Au on Si's site next to B on Si's site in diamond cubic Si in Fd-3m (charge +1, spin 1/2, about C3v symmetry, nucleus: Si with 4 Si at 2.35 to 2.39 Å, 3.61 Å from the atom with the most spin, mean of 3 alike) was studied in r2SCAN on HSE06 geometries (remark: sensitive to the k-mesh; the isotropic part lacks core polarization), where its isotropic ²⁹Si hyperfine coupling a equals -34.1 MHz and its axial ²⁹Si hyperfine coupling b (A∥ = a + 2b) equals -6.33 MHz.